First-principles data

- CuAlCl4 in Pna21: r2SCAN+rVV10 gap slope with pressure 90.1 meV/GPa, calculated gap slope with log volume -1.44 eV, calculated least direct gap slope with log volume -1.44 eV, hydrostatic bulk modulus 16.0 GPa
- InPdLa₄ in No. 15: r2SCAN meta-GGA permittivity at 633 nm (ε1) -8.2, permittivity at 633 nm (ε2) 21
- MoNaCsS₄ in No. 11: r2SCAN+rVV10 hole mass (along b) 0.67 m_e, hole mass (along a) 2.6 m_e, hole mass (normal to the ab plane) 43 m_e
- Bi₂TiZr₆ in No. 189: r2SCAN meta-GGA electrons per atom (filled shells, Zr 4d) 3.1, band centre from the Fermi level (filled shells, Zr 4d) -1.63 eV, electrons per atom (filled shells, Ti 3d) 3.0, band centre from the Fermi level (filled shells, Ti 3d) -1.41 eV, electrons per atom (filled shells, Bi 6s) 1.6, band centre from the Fermi level (filled shells, Bi 6s) -11.84 eV
- PdNiZr in No. 12: r2SCAN meta-GGA plasma frequency 3.51 eV, rms Fermi velocity 3.39 ×10⁵ m/s, resistivity times mean free path 15.1 ×10⁻¹⁶ Ω m², lowest plasma frequency 2.88 eV, highest plasma frequency 3.95 eV, resistivity times mean free path along best axis 12.6 ×10⁻¹⁶ Ω m²
- Zn₁₅Cu₂Zr₂ in No. 166: r2SCAN meta-GGA field gradient Vzz (Zr) -0.55 ×10²¹ V/m², field gradient's asymmetry (Zr) 0.00, quadrupole coupling size (Zr) 2.36 MHz, highest NQR line (Zr) 0.708 MHz, field gradient Vzz (Cu) -2.25 ×10²¹ V/m², field gradient's asymmetry (Cu) 0.00
- Zn₃Pd₄Zr in No. 166: r2SCAN meta-GGA volume 15.1 Å³/atom
- RbCrSe₂O₈ in No. 147: r2SCAN meta-GGA quadrupole coupling size (Cr) 4.23 MHz, highest NQR line (Cr) 2.11 MHz, field gradient Vzz (Se) -7.09 ×10²¹ V/m², field gradient's asymmetry (Se) 0.00